Calculated properties

| crystal | symmetry | system | functional | resistivity ρ at 300 K [μΩ-cm] |
|---|---|---|---|---|
| C₆HfNb₃Ta₂ | P3m1 | on the lattice of Ta2Nb3VC6 | DFT (PBEsol) | 18 |
| CaMgPd2Ga2 | P-3m1 | - | r2SCAN meta-GGA | 14 |
| C₂Ga₂Mo₃Zr | P3m1 | - | r2SCAN meta-GGA | 53 |
| N₄VW₃ | Amm2 | - | r2SCAN meta-GGA | 22 |